{"formula": "amorphous In-Ga-Zn oxide (In:Ga:Zn = 2:3:1)", "case": "Ga atom (bonded to 5 O; 3.62 Å from the defect) (the higher in coupling of 2 such) at an O vacancy (charge 0; the missing O was bonded to 1 In and 2 Ga; nearest metals In at 1.3 Å, Ga at 1.8 Å, Ga at 2.4 Å, In at 3.3 Å and Zn at 3.5 Å)", "xc": "LAK on r2SCAN geometries", "remark": "such values missed their lab check; a learned potential made the glass; the sign means little, as η is near 1", "quadrupole coupling C_Q of ⁷¹Ga [MHz]": -10.7}
{"formula": "β-Si3N4(10-10) with 4.5 NH2/nm² and 4.5 NH/nm²", "case": "band of the twist of NH2 bonded to Hf and Si (mixed with the wag of NH2 bonded to Hf and Si; one mode per cell) at the reacting site after the step N-H* + HfCl4 → N-HfCl3* + HCl, 1.3 nm² surface cell", "xc": "GGA-PBEsol", "remark": "not checked against measurements; the product may have lower forms; rough, from few k-points", "infrared intensity (per cell, summed over both in-plane directions) [km/mol]": 280}
{"formula": "fluorinated α-Al2O3(0001), with 10.2 F per nm²", "case": "reaction Al* + F* + H(Me2amd)(g) → Al(Me2amd)* + HF(g) (Me2amd = N,N'-dimethylacetamidinate) at a top Al atom (originally bonded to 3 F and 3 O), in a rebuilt form of the surface, 1.37 nm² cell", "xc": "RPBE//r2SCAN+rVV10", "remark": "not checked against measurements; the surface has many rebuilt forms, and lower ones may exist", "reaction energy of the ligand's uptake [eV]": -0.63}
{"formula": "pristine (101) facet of anatase TiO2", "case": "etch step NF3(g) → F (on 1 Ti) + F (on 2 Ti) + NF (on 1 O), which frees NOF, with the surface's Ti-O and Ti-O parted (NF3 breaking its N-F bond), 1.16 nm² supercell", "xc": "rev-vdW-DF2//r2SCAN+rVV10", "remark": "not checked against measurements", "adsorption energy before reaction (negative if bound) [eV]": -0.30, "reaction energy (from the separated reactants to the product) [eV]": -3.68}
{"formula": "O monovacancy near the interface of ZnO(11-20) capped with amorphous Al2O3", "case": "d_int = 0.5 Å (in a-Al2O3, from interface #1)", "xc": "HSE", "remark": "one site in one model; one charge is only metastable; a lower structure may be missing; this method missed its lab check", "transition level above valence band of ZnO (+2/0) [eV]": 3.46}
{"formula": "the reaction HCOOH* → HCOO* + H* on Mo(110) precovered with 2.3 acac per nm²", "case": "1.75 nm² cell, acac: acetylacetonate", "xc": "RPBE//rev-vdW-DF2", "remark": "the layer has a lower arrangement that the search missed; the clean surface's cell may differ in width", "energy of the transition state less that on the clean surface, both relative to the gas [eV]": 0.68}
{"formula": "cubic Y2O3", "sg": "Ia-3", "case": "Ge on Y's site next to Ge on Y's site, charge +1, spin 1/2, on the Y site with 6 O at a mean 2.28 Å and the Y site with 6 O at a mean 2.28 Å, about C1 symmetry, nucleus: O with 1 Ge at 1.85 Å and 3 Y at 2.36 to 2.47 Å, 1.85 Å from the atom with the most spin", "xc": "PBEsol on HSE06 geometries", "remark": "this charge is never the stable one", "isotropic ¹⁷O hyperfine coupling a [MHz]": -32.1, "axial ¹⁷O hyperfine coupling b (A∥ = a + 2b) [MHz]": -9.37, "quadrupole coupling eQVzz/h of ¹⁷O [MHz]": -4.62, "net spin on the atom (in its Voronoi cell) [electrons]": 0.063}
{"formula": "O2_ad on the rhodium (211) facet already bearing Cp ligands at a surface density of 1.7 nm⁻²", "case": "supercell area of 1.78 nm²", "xc": "rev-vdW-DF2", "remark": "it may split as it lands; the search may have missed a lower arrangement of the layer", "shortest bond from adsorbate O to surface Rh [Å]": 1.93, "O-O bond length within the adsorbate [Å]": 1.40}
{"formula": "α-quartz SiO2(0001) with a surface F density of 9.7 nm⁻²", "case": "etch step (*O)2SiF2 + H(g) → (*O)SiHF2 + *O• (H• breaking the Si-O back bond, from the Si side), cell area 1.44 nm²", "xc": "RPBE//r2SCAN+rVV10", "remark": "r2SCAN+rVV10 missed its lab check on barriers; a lower path may exist; semilocal DFT tends to lower or remove radicals' barriers", "activation barrier (from the adsorbed state) [eV]": 1.90, "transition-state energy (relative to the separated reactants) [eV]": 1.95, "reverse barrier [eV]": 0.23, "overall barrier (largest rise from any state to a later one) [eV]": 1.95}
{"formula": "bare θ-TaN(0001), ending in Ta", "case": "C atom (in C2H6Si; bonded to 3 H and Si, and to Ta of the surface) of reacted SiMe3Cl (split into C2H6Si (on Ta), CH3 (on Ta) and Cl (on Ta)), adsorbed at a surface density of 1.12 × 10¹⁴ per cm²", "xc": "r2SCAN ΔSCF on r2SCAN+rVV10 geometries", "remark": "not checked against measurements; the surface is metastable, as it has a lower form; other products may be lower", "core-level C 1s binding-energy shift (relative to C bonded to 3 H and Si in gaseous SiMe3Cl, after adding the adsorbate-free surface's work function) [eV]": -1.21, "initial-state part of the C 1s shift (relative to C bonded to 3 H and Si in gaseous SiMe3Cl, after adding the adsorbate-free surface's work function) [eV]": 1.78, "final-state (screening) part of the C 1s shift (relative to C bonded to 3 H and Si in gaseous SiMe3Cl, after adding the adsorbate-free surface's work function) [eV]": -2.99}
{"formula": "solid Mn(C10H27Si3)(C9H21Si2) (C10H27Si3 has SMILES C[Si](C)(C)[C-]([Si](C)(C)C)[Si](C)(C)C, C9H21Si2 has SMILES C[Si](C)(C)C=C[CH-][Si](C)(C)C)", "case": "molecular crystal, space group P-1, 2 formula units per primitive cell", "xc": "PBE0-D4//rev-vdW-DF2", "remark": "the same calculation in rev-vdW-DF2 missed its lab check on differences between like compounds", "static sublimation energy (no vibrations) [kJ/mol]": 120.0, "sublimation enthalpy at 298 K [kJ/mol]": 117.0, "D4 dispersion part of the static sublimation energy [kJ/mol]": 145.2}
{"formula": "gaseous Ru(chd)(CO)", "case": "name: carbonyl(1,3-cyclohexadiene)ruthenium", "xc": "G0W0@ωB97X-D3(BJ)//ωB97X-D3(BJ)", "remark": "not checked against measurements", "binding energy of occupied level 7 (counted from the highest, with levels of like energy grouped) [eV]": 11.9, "binding energy of occupied level 8 (counted from the highest, with levels of like energy grouped) [eV]": 12.6, "binding energy of occupied level 9 (counted from the highest, with levels of like energy grouped) [eV]": 13.8, "binding energy of occupied level 10 (counted from the highest, with levels of like energy grouped) [eV]": 14.2, "binding energy of occupied level 11 (counted from the highest, with levels of like energy grouped) [eV]": 14.5, "binding energy of occupied level 12 (counted from the highest, with levels of like energy grouped) [eV]": 14.6}
{"formula": "isolated Nb adatom at the A-type step (square microfacet) of Pt(111)", "xc": "GGA-PBEsol", "remark": "the adatom is metastable, as it's lower once it enters or rearranges the surface", "energy at the step's foot relative to the terrace [eV]": -1.610}
{"formula": "GaN", "case": "defect pair of substitutional Ge on the Ga site and the F interstitial, charge +1, spin 1/2, about C1 symmetry, nucleus: Ge with 4 N at 1.89 to 1.91 Å, part of the defect, 4.11 Å from the atom with the most spin", "xc": "DD-PBE0 on HSE06 geometries", "remark": "this charge is never the stable one", "quadrupole coupling eQVzz/h of ⁷³Ge [MHz]": -12.3, "net spin on the atom (in its Voronoi cell) [electrons]": 0.000}
{"formula": "4H-SiC", "case": "defect pair of substitutional P on the Si site and substitutional Ti on the Si site, 4H polytype, charge 0, spin 1/2, on the quasi-cubic site of Si and the quasi-cubic site of Si, about C1 symmetry, nucleus: Ti with 4 C at 2.02 to 2.11 Å, part of the defect and with the most spin", "xc": "HSE", "remark": "not checked against measurements", "quadrupole coupling eQVzz/h of ⁴⁷Ti [MHz]": 29.9, "field-gradient asymmetry η": 0.33}
{"formula": "the reaction SiH3CH3* → CH3* + SiH3* on Si-terminated tetragonal WSi2(112) precovered with 12.9 O per nm²", "case": "1.24 nm² cell", "xc": "harmonic transition-state theory on rev-vdW-DF2", "remark": "this method missed its lab check on clean surfaces' barriers; the surface itself rearranges; the layer rearranges into a higher form than its reference, and a lower one may exist; may include a further rebuilding of the surface", "log10 of the forward rate constant in s⁻¹ (200 °C)": -25.2, "log10 of the forward rate constant in s⁻¹ (300 °C)": -18.7, "log10 of the forward rate constant in s⁻¹ (400 °C)": -14.2, "log10 of the backward rate constant in s⁻¹ (300 °C, per site at unit coverages)": -17.2, "log10 of the reaction probability per collision from the gas (300 °C, if the layer doesn't block it)": -29.8}
{"formula": "monoclinic ZrO2", "case": "defect pair of substitutional Cl on the O site and substitutional Nb on the Zr site, charge +1, spin 1/2, on the O site with 3 Zr at a mean 2.09 Å, about C1 symmetry, nucleus: Nb with 6 O at 2.03 to 2.20 Å and 1 Cl at 2.37 Å, part of the defect and with the most spin", "xc": "HSE", "remark": "not checked against measurements", "quadrupole coupling eQVzz/h of ⁹³Nb [MHz]": 73.3, "field-gradient asymmetry η": 0.77}
{"formula": "hexagonal La2O3", "sg": "P-3m1", "case": "Ni on La's site, charge 0, spin 3/2, about C3v symmetry", "xc": "DD-PBE0 on HSE06 geometries", "net spin on all the La atoms [electrons]": 0.02, "net spin on all the Ni atoms [electrons]": 2.06, "net spin on all the O atoms [electrons]": 0.92}
{"formula": "clean Cu(111)", "case": "one impact of a neutral 25 eV Xe atom, normally incident, aimed 0.71 Å from one top-layer Cu atom and 1.90 Å from another, substrate temperature 0 K, depths relative to the highest substrate atom, negative above it", "xc": "r2SCAN molecular dynamics", "remark": "one trajectory, not a mean", "kinetic energy of the projectile (at 1.3 fs) [eV]": 25.05, "kinetic energy of the projectile (at 11.6 fs) [eV]": 25.04, "kinetic energy of the projectile (at 22.3 fs) [eV]": 24.95, "kinetic energy of the projectile (at 33 fs) [eV]": 24.33, "kinetic energy of the projectile (at 44.2 fs) [eV]": 20.04, "kinetic energy of the projectile (at 51.9 fs) [eV]": 11.72}
{"formula": "Ta4N3", "sg": "I4/mmm", "case": "substitutional W on the Ta site, vacancy-ordered rock-salt structure, lowest-energy inequivalent site", "xc": "PBEsol on r2SCAN geometries", "remark": "not checked against measurements", "solution energy (against bulk W and bulk Ta) [eV]": 1.35}
{"formula": "Ge(100)-(2×1):Cl with one Cl on each dimer atom", "case": "etch step Br(g) → Br (on the site's own Ge), with none of the surface's bonds parted (the first reaction of Br• near the Ge-Ge dimer bond of (*Ge)2(*GeCl)GeCl), 1.28 nm² supercell", "xc": "r2SCAN+rVV10", "remark": "not checked against measurements; without the halogen atom's spin-orbit coupling", "adsorption energy before reaction (negative if bound) [eV]": -0.25}
{"formula": "gaseous TaCl4(NMe2)", "case": "name: tetrachloro(dimethylamido)tantalum", "xc": "binary-encounter-Bethe (BEB) theory on G0W0 levels//ωB97X-D3(BJ)", "remark": "not checked against measurements", "electron-impact ionization rate coefficient (Maxwellian electrons, kT = 2 eV) [m³/s]": 5.5e-16, "electron-impact ionization rate coefficient (Maxwellian electrons, kT = 3 eV) [m³/s]": 5.1e-15, "electron-impact ionization rate coefficient (Maxwellian electrons, kT = 5 eV) [m³/s]": 3.5e-14, "electron-impact ionization rate coefficient (Maxwellian electrons, kT = 10 eV) [m³/s]": 1.9e-13}
{"formula": "amorphous mixed oxide of indium, gallium and zinc in the atomic proportions 5:1:6", "case": "O atom (bonded to 3 In and 1 Zn at 1.99 to 2.20 Å), pristine, quenched model 6", "xc": "r2SCAN with semicore states", "remark": "such values missed their lab check; a learned potential made the glass", "quadrupole coupling C_Q of ¹⁷O [MHz]": 3.20}
{"formula": "hydrogenated amorphous silicon (a-Si:H) containing 10% hydrogen (H12Si108 supercell)", "case": "reaction Si-Si + H2S → Si-SH + H-Si of one molecule with one Si-Si bond, cleaving one typical 2.36 Å bond, attacked Si 4-fold and leaving Si 4-fold coordinated by Si, angles to the bond at the leaving atom 88°, 102° and 111°", "xc": "PBE0-D3(BJ) on r2SCAN+rVV10 geometries", "remark": "the same calculation in r2SCAN+rVV10 missed its lab check on reaction energies; a learned potential made the glass; other bonds change too; some cells of the glass have a lower form", "reaction energy (from the free gas and the empty glass, negative if favourable) [eV]": 1.44}
{"formula": "H2 adsorbate on Ir(111) with a preadsorbed Me-amd density of 2.5 nm⁻²", "case": "1.61 nm² cell, Me-amd: N,N'-dimethylacetamidinate", "xc": "RPBE//rev-vdW-DF2", "remark": "the same calculation in rev-vdW-DF2 missed its lab check on clean surfaces; the clean surface's cell may differ in width", "change in adsorption energy from the clean surface (positive if weaker) [eV]": 0.02}
{"formula": "the reaction Ru(acac)2(CO)2* + H* → Ru(acac)(CO)2* + Hacac* on Ru(0001) precovered with 7.5 H per nm²", "case": "1.59 nm² cell, Hacac: acetylacetone (enol), acac: acetylacetonate", "xc": "rev-vdW-DF2", "remark": "this method missed its lab check on clean surfaces' barriers; only an estimate, as no saddle converged; the clean surface's cell may differ in width; the clean surface's value is doubtful", "energy of the transition state less that on the clean surface, both relative to the gas [eV]": 0.81}
{"formula": "the reaction Ni(EtCp)2* → Ni(EtCp)* + (EtCp)* on Ni/Si-terminated NiSi(111) precovered with 2.6 Si per nm²", "case": "1.54 nm² cell", "xc": "r2SCAN+rVV10//rev-vdW-DF2", "remark": "the same calculation in rev-vdW-DF2 missed its lab check on clean surfaces' barriers; DFT didn't follow the whole path", "activation barrier from the adsorbed reactant [eV]": 1.37, "energy of the transition state relative to the gas-phase reactant [eV]": -0.39}
{"formula": "H interstitial near the o-HfO2(100)/a-Al2O3 interface", "case": "1.5 Å into the orthorhombic HfO2 from interface 1, bonded to 1 Hf + 1 O at charge +1, bonded to 2 Hf at charge -1", "xc": "TASK", "remark": "one site in one model; a metastable level in HSE06; the H stays a proton, with its electrons on the stack's own atoms; the same calculation in HSE06 missed its lab check", "transition level above valence band of orthorhombic HfO2 (+1/0) [eV]": 5.08, "transition level above valence band of orthorhombic HfO2 (0/-1) [eV]": 1.77}
{"formula": "monoclinic As2Te3", "case": "substitutional Se on the Te site, 4i lattice site, nearest-neighbour shell of 3 As atoms, mean separation 2.80 Å", "xc": "r2SCAN+rVV10 with HSE06 band edges", "remark": "a further charge may be stable; this method missed its lab check", "only stable charge [e]": 0.00}
{"formula": "Sb_n cluster (n = 5) on a clean wurtzite ZnO(10-10) slab", "case": "most favorable lying-down configuration", "xc": "r2SCAN+rVV10", "remark": "the flat form isn't level", "shortest Sb-Sb distance within the cluster [Å]": 2.76, "shortest distance to a surface O atom [Å]": 2.09, "net Bader charge on the cluster [e]": 0.67, "net Hirshfeld spin moment on the cluster [μB]": 0.6, "adhesion energy against the free cluster frozen in this shape (positive if bound) [eV]": 4.27}
{"formula": "the gas-phase ligand exchange TiH2F2 + SiH4 → TiH3F + SiH3F", "xc": "PBE0-D3(BJ)//ωB97X-D3(BJ)", "remark": "not checked against measurements", "reaction enthalpy at 298 K [kJ/mol]": 115.4}
{"formula": "Ga3AlP4", "sg": "P-43m", "case": "Ca on Al's site, an ordered alloy", "xc": "HSE", "remark": "not converged with the cell's size; not checked against measurements", "transition level above valence band (0/-1) [eV]": 0.29, "transition level below conduction band (0/-1) [eV]": 2.00}